Cs2TeBr6(100)/Cu3VSe4(100) junction; r²SCAN+rVV10; work of separation per unit area 0.24 J/m2; interface dipole -1.67 eV
vertical Sb2Te3/BiBrTe heterostructure of monolayers; r²SCAN+rVV10 with HSE06 band edges; conduction band offset (Sb2Te3 relative to BiBrTe) 0.160 eV
tetragonal AlWV2 in No. 123; DFT-r2SCAN; E_above_hull 51 meV/atom
hexagonal AuCuLa in No. 187; DFT-r2SCAN; La-site Vzz -0.94 ×10²¹ V/m²; absolute value of eQV_zz/h at the lanthanum nucleus 4.69 MHz; highest nuclear quadrupole resonance frequency of lanthanum 1.01 MHz
orthorhombic NbS8P2 in No. 64, electron transport; r²SCAN+SOC; maximum PF/τ at 300 K 5.1 ×10¹⁰ W/(m K² s); maximum PF/τ at 600 K 7.8 ×10¹⁰ W/(m K² s); maximum PF/τ at 900 K 9.2 ×10¹⁰ W/(m K² s)
Sc4RhIr2 in R-3m; DFT-r2SCAN; Ir-site Vzz -2.37 ×10²¹ V/m²; (Vxx − Vyy)/Vzz at the Ir site 0.00; absolute value of eQV_zz/h at the iridium nucleus 46.7 MHz; highest nuclear quadrupole resonance frequency of iridium 23.4 MHz
AlN/In0.375Al0.625N heterojunction on a (0001) GaN substrate; HSE06+SOC (remark: this method failed a lab check: barrier for holes); valence band offset (AlN relative to In0.375Al0.625N) -0.385 eV
HgP2 in Pna21; HSE06+SOC; thermoelectric power of the undoped crystal parallel to the c axis at 900 K 34 μV K⁻¹
La3NiAu in C2/m; DFT-r2SCAN; absolute value of eQV_zz/h at the gold nucleus 258 MHz; highest nuclear quadrupole resonance frequency of gold 136 MHz
hexagonal Ga3IrNi2Ti3 in No. 189, Ir-193 Moessbauer spectrometry; DFT-r2SCAN; ΔEQ(Ir) 4.59 mm/s; Ir-site Vzz 29.8 ×10²¹ V/m²; (Vxx − Vyy)/Vzz at the Ir site 0.00
orthorhombic Au2Ag2Ca3 in No. 65; DFT-r2SCAN; Au-site Vzz 25.9 ×10²¹ V/m²; (Vxx − Vyy)/Vzz at the Au site 0.77; absolute value of eQV_zz/h at the gold nucleus 342 MHz; highest nuclear quadrupole resonance frequency of gold 187 MHz
4H-tin disulfide, hole-type charge carriers; HSE06+SOC; thermoelectric power (TEP) at 300 K with doping of 1e+18 per cubic centimetre 728 μV K⁻¹; thermoelectric power (TEP) at 300 K with doping of 1e+19 per cubic centimetre 529 μV K⁻¹; thermoelectric power (TEP) at 300 K with doping of 1e+20 per cubic centimetre 332 μV K⁻¹; thermoelectric power (TEP) at 300 K with doping of 1e+21 per cubic centimetre 149 μV K⁻¹